Computed values

crystal & case & theory & remark & E$_{b}$(H) referenced to H interstitial 6.0 Å inside a-InGaZnO$_{4}$, bound > 0, E$_{F}$ = E$_{V}$ of a-InGaZnO$_{4}$ [eV] & H dissociation energy to interstitial H 6.0 Å into a-InGaZnO$_{4}$, E$_{F}$ at mid-gap of a-InGaZnO$_{4}$ [eV] \\
\hline
C on O's site with added H near the interface of amorphous SiO2 on amorphous InGaZnO4 & 6.4 Å into the amorphous InGaZnO4 from interface 2 & HSE06 hybrid DFT & one site in one model; includes a wider rearrangement of the stack; an unsure charge correction; its depth differs with its charge; not checked against measurements & -0.06 & -0.06 \\